Formula; System; Functional; Remark; Charge state q of lowest formation energy for E_F from VBM to CBM of bixbyite In2O3 [e]
O vacancy near the interface of amorphous Al2O3 on bixbyite In2O3(001); 0.1 Å into the amorphous Al2O3 from interface 1; hybrid DFT (HSE06); "one site in one model; shallow levels aren't counted; a nearby site is lower; a lower state of another sort isn't counted; a lower structure may be missing"; 2